Simulation summary

## CuAl2PN4 (space group I-42m), (101) surface
r2SCAN+rVV10 results
IP: 4.76 eV

## MnRhPdGa (space group P21/m), (100) surface
r²SCAN results
E<sub>surf</sub>: 1.55 J/m^2

## Ni2GeSi3 (space group R-3m)
r²SCAN results
formation energy per atom: -0.28 eV atom⁻¹

## TiV<sub>2</sub>WO<sub>10</sub> (space group P2<sub>1</sub>)
r2SCAN+U results
mass density: 3.81 g/cm3
energy relative to the most stable decomposition products: 0 meV/atom

## NbPdSi (space group Pnma)
r2SCAN+rVV10 results
volume per atom: 14.9 Å³ per atom

## NaCa<sub>3</sub>MgOs<sub>2</sub>Si<sub>2</sub> (space group P4/nmm)
r2SCAN+rVV10 results
bulk modulus B<sub>0</sub>: 32 GPa

## Ni<sub>16</sub>CoSi<sub>7</sub>O<sub>32</sub> (space group P-43m), (210)-oriented surface
r2SCAN+U results
remark: may be polar
E<sub>surf</sub>: 1.97 J/m^2

## Mn<sub>2</sub>Fe<sub>3</sub>Si<sub>5</sub> (space group P4/mnc)
r²SCAN results
mass density: 5.52 g/cm3
energy relative to the most stable decomposition products: 209 meV/atom
cohesive energy E<sub>c</sub>: 4.50 eV atom⁻¹
density of states at the Fermi energy: 0.29 per eV per atom